{"formula": "KCu3Te2", "sg": "C2/m", "xc": "r2SCAN", "volumetric mass density [g/cm³]": 5.74, "decomposition energy (negative if stable) [meV/atom]": 22, "E_coh [eV per atom]": 3.24}